First-principles data

| Formula | System | Theory | Remark | Transition level above valence band of 4H-SiC (0/-1) [eV] | Transition level above valence band of 4H-SiC (-1/-2) [eV] |
|---|---|---|---|---|---|
| C on Si's site near the interface of nitrided SiO2 on the polar faces of 4H-SiC | nitrided SiO2/4H-SiC(000-1) interface 2 (C face), 1.9 Å into the a-SiO2, site coordinated by 4 O | HISS | one site in one model; includes a wider rearrangement of the stack; its rebonding leaves an atom further out short of a bond; involves a charge that breaks a bond of the interface's own; not converged with the cell's size; the same calculation in HSE06 missed its lab check | 2.24 | 2.66 |